Computed values

Crystal; Space group; Method; MLIP transition-state energy for CO dissociation on MLIP-relaxed structures [eV]; ΔE_ads of undissociated CO (relaxed and computed with an ML potential) [eV]; E_ads(dissociated CO, adjacent fragments, MLIP//MLIP) [eV]
Ir6ScP4(10-10); P-6; PET-MAD; 0.59; -2.31; 0.10